nickel monoaluminide in Pm-3m, #221, bound N–vacancy pair, with the vacancy on the Ni site,, N with 1 Ni and 4 Al neighbors; DFT (r2SCAN); vibrational energy ħω of N in the fixed host (lowest of three modes) 58 meV; vibrational energy ħω of N in the fixed host (middle of three modes) 68 meV; vibrational energy ħω of N in the fixed host (highest of three modes) 68 meV
nickel monosilicide in Pnma, #62, nitrogen diffusing interstitially, at the highest-energy transition state for diffusion along [100], N coordinated by 2 Si and 2 Ni; DFT (r2SCAN); vibrational energy ħω of N in the fixed host (lower of two modes across the path) 71 meV; vibrational energy ħω of N in the fixed host (higher of two modes across the path) 97 meV